{"formula": "V2Pt2S6TeSe", "sg": "Cm", "xc": "r2SCAN+D3(BJ)", "mean density of states in a window of roughly ±0.4 eV centred on EF [states/eV per atom]": 0.212, "degree of spin polarisation around EF [%]": 53.94, "maximum site-projected spin moment [μB]": 1.217}